With RPBE//r2SCAN+rVV10, we obtain for the reaction Cl(g) → Cl(surface) on Cl adsorbed on clean NiAl(110), coverage 17.3 nm⁻² (surface area of 0.92 nm² per cell) (remark: r2SCAN+rVV10 missed its lab check; a rebuilt layer, which a real surface needn't reach) a coverage-averaged reaction energy, 0 → this coverage of -2.70 eV.

With rev-vdW-DF2//r2SCAN+rVV10, we obtain for the reaction 1/2 I2(g) → I(surface) on initially unpassivated platinum (111) surface with iodine adsorbed to an areal density of 11.2 atoms/nm² (surface area of 0.80 nm² per cell) (remark: r2SCAN+rVV10 missed its lab check; a rebuilt layer, which a real surface needn't reach; r2SCAN+rVV10's magnetism here may be an artefact) a coverage-averaged reaction energy, 0 → this coverage of -0.95 eV and an incremental reaction energy, averaged from 7.5 per nm² up to this coverage of -0.37 eV.

Calculations on the reaction H(surface) + HCl(g) → Cl(surface) + H2(g) on Si(111), with one H on each top Si atom, after replacing 2.6 H per nm² by Cl (1.15 nm² cell) with r2SCAN+rVV10 (remark: this method missed its lab check on metals) yield a coverage-averaged reaction energy, 0 → this coverage of -0.87 eV and an incremental reaction energy, averaged from 0.9 per nm² up to this coverage of -0.87 eV.

Calculations on the reaction N(g) → N(surface) on initially unpassivated copper (111) surface with nitrogen adsorbed to an areal density of 6.1 atoms/nm² (surface area of 0.66 nm² per cell) with RPBE//r2SCAN+rVV10 (remark: r2SCAN+rVV10 missed its lab check; a rebuilt layer, which a real surface needn't reach) yield a coverage-averaged reaction energy, 0 → this coverage of -3.34 eV.

With RPBE//r2SCAN+rVV10, we obtain for the reaction HF(g) → HF(surface, split or whole) on initially bare α-Al2O3(0001), after adsorbing 10.2 HF per nm² (1.37 nm² cell) (remark: not checked against measurements; a rebuilt layer, which a real surface needn't reach) a coverage-averaged reaction energy, 0 → this coverage of -1.41 eV and an incremental reaction energy, averaged from 7.3 per nm² up to this coverage of -0.90 eV.

With r2SCAN+rVV10, we obtain for the reaction OH(surface) + HF(g) → F(surface) + H2O(g) on hydroxylated monoclinic HfO2(-111), with 2.3 terminal OH and 2.3 bridging OH per nm², after replacing 4.6 OH per nm² by F (surface area of 1.31 nm² per cell) (remark: not checked against measurements) a coverage-averaged reaction energy, 0 → this coverage of -0.44 eV and an incremental reaction energy, averaged from 3.1 per nm² up to this coverage of -0.36 eV.

Calculations on the reaction N(g) → N(surface) on initially unpassivated iridium (111) surface with nitrogen adsorbed to an areal density of 5.2 atoms/nm² (surface area of 0.76 nm² per cell) with RPBE//r2SCAN+rVV10 (remark: r2SCAN+rVV10 missed its lab check) yield a coverage-averaged reaction energy, 0 → this coverage of -4.76 eV.

Calculations on the reaction OH(surface) + 1/2 F2(g) → F(surface) + 1/2 O2(g) + 1/2 H2(g) on 4H-SiC(0001), with one OH on each top Si atom, after replacing 6.1 OH per nm² by F (0.98 nm² cell) with rev-vdW-DF2//r2SCAN+rVV10 (remark: r2SCAN+rVV10 missed its lab check on metals; on the hexagonally stacked one of this polytype's two terraces; the starting surface has a lower form) yield a coverage-averaged reaction energy, 0 → this coverage of -0.49 eV.

Calculations on the reaction HCl(g) → HCl(surface, split or whole) on initially bare rutile TiO2(110), after adsorbing 7.8 HCl per nm² (1.15 nm² cell) with HSE06//r2SCAN+rVV10 (remark: not checked against measurements; a rebuilt layer, which a real surface needn't reach; sensitive to the slab's thickness) yield a coverage-averaged reaction energy, 0 → this coverage of -0.59 eV and an incremental reaction energy, averaged from 5.2 per nm² up to this coverage of -0.08 eV.

With RPA@PBEsol//r2SCAN+rVV10, we obtain for the reaction NH2(surface) + HCl(g) → Cl(surface) + NH3(g) on AlN(10-10), with one NH2 on each top Al and one H on each top N, after replacing 2.2 NH2 per nm² by Cl (0.93 nm² cell) (remark: not checked against measurements) a coverage-averaged reaction energy, 0 → this coverage of -1.02 eV.

With RPBE//r2SCAN+rVV10, we obtain for the reaction OH(surface) + HF(g) → F(surface) + H2O(g) on α-cristobalite SiO2(101) with 4.9 single silanols per nm², after replacing 0.6 OH per nm² by F (1.63 nm² cell) (remark: not checked against measurements) a coverage-averaged reaction energy, 0 → this coverage of -0.45 eV.

With rev-vdW-DF2//r2SCAN+rVV10, we obtain for the reaction H(g) → H(surface) on initially bare CoSi2(111), ending in a Si-Co-Si trilayer, after adsorbing 8.2 H per nm² (surface area of 1.10 nm² per cell) (remark: not checked against measurements) a coverage-averaged reaction energy, 0 → this coverage of -2.81 eV.